Computed values

Compound	Theory	Remark	Minimum migration barrier over directions, relative to the bulk value [eV]	Migration barrier in the easiest direction minus the bulk's, plus the segregation energy [eV]
diffusion of the pair of substitutional Al and a vacancy on Ta sites along the (10-11) twin boundary in WC-type TaN	GGA-PBEsol	not checked against measurements; not relaxed in its magnetic state	-0.63	-2.37